The (001) surface of Ba-Au-In compound Ba₈AuIn₂ (space group C2/m, No. 12) (film thickness 7.6 Å) was studied in r2SCAN+SOC, where its electronic density of states near the Fermi level (within about 0.2 eV) equals 1.120 states/eV per atom.
A two-dimensional crystal of ordered Hf₀.₅Ti₀.₅Se₁.₅Te₀.₅ (space group Pm, No. 6) (2L) was studied in DFT (r2SCAN), where its electronic density of states near the Fermi level (within about 0.2 eV) equals 0.204 states/eV per atom.
inverse Heusler Fe2CoSi (space group F-43m) was studied in DFT (r2SCAN), where its electronic density of states near the Fermi level (within about 0.2 eV) equals 0.522 states/eV per atom, its mean carrier speed at the Fermi energy equals 3.855 10⁵ m/s, its spin polarisation of the electronic states near the Fermi level equals -9.16 % and its maximum site-projected spin moment equals 2.827 μB.
Within hybrid DFT (HSE06), the (11-20) surface of CoAg2Cu (space group R3m) (6.8 Å film) is found to have an electronic density of states near the Fermi level (within about 0.2 eV) of 0.251 states/eV per atom, a spin polarisation of the electronic states near the Fermi level of -3.78 % and a maximum site-projected spin moment of 2.106 μB.
The (100) surface of Y₅SiSe₄ (space group I4/m, No. 87) (film thickness 4.5 Å) was studied in DFT-LDA, where its electronic density of states near the Fermi level (within about 0.2 eV) equals 0.536 states/eV per atom.
Mg3IrAu2 (space group P4/mmm) was studied in hybrid DFT (HSE06), where its electronic density of states near the Fermi level (within about 0.2 eV) equals 0.222 states/eV per atom.
Within DFT (PBEsol), the (100) surface of Ta-Nb-Ni compound TaNbNi (space group Fddd, No. 70) (film thickness 3.8 Å) (remark: doubtful: the average over energy may be far from the value at the Fermi level itself, and can even change the other way) is found to have an electronic density of states near the Fermi level (within about 0.2 eV) of 1.315 states/eV per atom.
The (100) surface of La-Ir-Al compound LaIr₂Al₂ (space group P4/nmm, No. 129) (film thickness 6.4 Å) was studied in DFT (r2SCAN), where its electronic density of states near the Fermi level (within about 0.2 eV) equals 0.571 states/eV per atom.
The (110) surface of La-Ir-Rh compound La₄Ir₂Rh (space group C2/m, No. 12) (film thickness 12.2 Å) was studied in vdW-DF2, where its electronic density of states near the Fermi level (within about 0.2 eV) equals 0.709 states/eV per atom.
The (110) surface of Pt-Au compound Pt₅Au₄ (space group I4/mmm, No. 139) (film thickness 12.0 Å) was studied in DFT (r2SCAN), where its electronic density of states near the Fermi level (within about 0.2 eV) equals 0.926 states/eV per atom.
Within BEEF-vdW, the (110) surface of Cs₂TaF₂Br₄ (space group C2/m, No. 12) (film thickness 18.3 Å) is found to have an electronic density of states near the Fermi level (within about 0.2 eV) of 0.552 states/eV per atom.
A (100) film of Sr2CoPtO6 (about 8 Å thick, with Se for the outermost O) was studied in DFT-LDA, where its electronic density of states near the Fermi level (within about 0.2 eV) equals 0.730 states/eV per atom, its spin polarisation of the electronic states near the Fermi level equals -20.83 % and its maximum site-projected spin moment equals 2.252 μB.
Within DFT (PBEsol), the (010) surface of TaWSi (tantalum tungsten silicide) (space group Ima2, No. 46) (film thickness 6.0 Å) is found to have an electronic density of states near the Fermi level (within about 0.2 eV) of 0.918 states/eV per atom.
Within SG4, the (010) surface of Ta-Nb compound Ta₁₀Nb₃ (space group P1̄, No. 2) (film thickness 10.8 Å) is found to have an electronic density of states near the Fermi level (within about 0.2 eV) of 1.270 states/eV per atom.
A slab cut parallel to the (112̄0) plane of Ba-Pd-Zn compound Ba₆Pd₂Zn (thickness t ≈ 8 Å (ordered-cell indices)) was studied in DFT (r2SCAN), where its electronic density of states near the Fermi level (within about 0.2 eV) equals 0.897 states/eV per atom.
YMnGe (yttrium manganese germanide) (space group P4/nmm, No. 129) was studied in hybrid DFT (HSE06), where its electronic density of states near the Fermi level (within about 0.2 eV) equals 0.309 states/eV per atom, its spin polarisation of the electronic states near the Fermi level equals -38.30 % and its maximum site-projected spin moment equals 3.940 μB.
Within WC, the (101) surface of V₄SiSb₂ (space group I4/mcm, No. 140) (film thickness 4.2 Å) is found to have an electronic density of states near the Fermi level (within about 0.2 eV) of 0.918 states/eV per atom.
Within DFT-LDA, Y₂NiN₂ (yttrium nickel nitride) (space group I4/mmm, No. 139) is found to have an electronic density of states near the Fermi level (within about 0.2 eV) of 0.242 states/eV per atom.
Within optB88-vdW, the Y-Pd-Zn compound Y₃PdZn₂ (space group P4/mmm, No. 123) is found to have an electronic density of states near the Fermi level (within about 0.2 eV) of 0.700 states/eV per atom.
Within DFT (PBEsol), the (010) surface of Ti-Ni-Al compound TiNiAl₆ (space group C2/m, No. 12) (film thickness 7.8 Å) is found to have an electronic density of states near the Fermi level (within about 0.2 eV) of 0.666 states/eV per atom.
Within DFT (PBEsol), the (010) surface of Ca-Y-Au compound Ca₂YAu₃ (space group Cmmm, No. 65) (film thickness 15.2 Å) is found to have an electronic density of states near the Fermi level (within about 0.2 eV) of 0.655 states/eV per atom.
Within DFT-LDA, the (110) surface of Ta4MoVC6 (space group C2/m) (8.8 Å film) is found to have an electronic density of states near the Fermi level (within about 0.2 eV) of 0.494 states/eV per atom.
Within DFT (PBEsol), the (010) surface of Ta-Pd compound TaPd₂ (space group Immm, No. 71) (film thickness 7.7 Å) is found to have an electronic density of states near the Fermi level (within about 0.2 eV) of 0.794 states/eV per atom.
Within DFT (r2SCAN), the (010) surface of TaV₅C₆ (tantalum vanadium carbide) (space group C2/m, No. 12) (film thickness 4.4 Å) is found to have an electronic density of states near the Fermi level (within about 0.2 eV) of 0.633 states/eV per atom.